Calculated properties

With PBEsol, for the best-conducting or the mean polarisation, we obtain for Sc<sub>4</sub>CP<sub>2</sub> (space group Pbam, No. 55) (wavelength: 633, thickness: 10) (remark: above a zero of ε1 at 0.95 eV that is too damped to count) an energy of the lowest-lying plasmon mode for the most conducting or the mean polarization of 16.91 eV.
With r2SCAN, for the best-conducting or the mean polarisation, we obtain for Ti<sub>3</sub>AsN<sub>2</sub> (space group P6<sub>3</sub>/mmc, No. 194) (remark: above a zero of ε1 at 0.87 eV that is too damped to count) an energy of the lowest-lying plasmon mode for the most conducting or the mean polarization of 16.61 eV.